Crystal & Symmetry & Functional & Remark & Result \\
\hline
Sr4LaO10B3 & Cm & r2SCAN & - & magnetic moment 0.00 μB/atom \\
Hg5O4Br2 & Ibam & Meep, on r2SCAN with the gap of HSE06 & - & wire-grid PER at 248 nm 17.1 dB; 248 nm transmittance as a wire-grid polarizer 57 % \\
distorted perovskite HfSrS3 & - & r2SCAN & - & energy separation to the next conduction band at the CBM 0.01 eV; minimum energy spacing between the highest and second-highest valence bands near the band edge 0.00 eV; lowest hole effective mass in any crystal direction 0.50 m_0; hole effective mass in the heaviest direction 0.88 m_0; energy separation between the VBM and the opposite-spin valence band edge 0.00 eV; energy separation to the next band at the valence band maximum 0.04 eV \\
LuMoO4 & C2/c & r2SCAN & - & formation energy from the elements -2.89 eV/atom \\
VLi2F4 & Imma & r2SCAN+U & without scattering by spins & BTE-calculated LTC along the a axis at 300 K using r2SCAN+U 4.66 W/mK; lattice thermal conductivity along the b axis at 300 K (BTE, r2SCAN+U) 7.13 W/mK; c-axis lattice thermal conductivity at 300 K from the Boltzmann transport equation with r2SCAN+U 5.32 W/mK; phonon thermal conductivity κph in the direction where it is highest, from the Boltzmann equation with r2SCAN+U at 300 K 7.13 W/mK; orientation-averaged κph at 300 K with all elements monoisotopic (Boltzmann transport, r2SCAN with a Hubbard U correction) 5.72 W/mK \\
ZnNa2Si2O6 & Fdd2 & HSE06, without spin-orbit coupling & - & theoretical photodiode Eg 5.80 eV \\
211 MAX phase AlNb2C & - & r2SCAN & - & ρ(300 K) for 8 nm × 8 nm wire (r2SCAN, SOC-corrected where applicable) 20.6 μΩ·cm; Drude momentum relaxation time of electrons at 300 K in r2SCAN, with any spin-orbit coupling correction included 13.3 fs; electrical resistivity due to phonon scattering at 77 K in the Ziman approximation, using r2SCAN with any correction for spin-orbit interaction 1.57 μΩ·cm; plasma energy ħω_p (r2SCAN) 4.76 eV; phonon-limited TCR at 300 K (r2SCAN, including any SOC correction) 0.425 % per K; resistivity along the most resistive direction divided by that along the least resistive (r²SCAN, any spin-orbit correction included) 5.05 \\
orthoferrite FeTbO3 & - & r2SCAN+U with the gap of HSE06, with independent particles & - & film k at 365 nm 0.00; film RI at 365 nm 2.51 \\
Cr3La2Sr2SbO12 & C2/m & HSE06 & - & theoretical minimum direct band gap 3.90 eV \\
(1 0 1) GaBiSe3 surface & P21/m & r2SCAN & - & surface energy γ 0.07 J/m2 \\
GaZn5Rh6 & Cmmm & phonons alone in PBEsol, at 300 K & - & electron MFP at 300 K 21.6 nm \\
Ag2HgSnTe4 & I-4 & r2SCANh & - & atomic volume 33.9 Å3/atom \\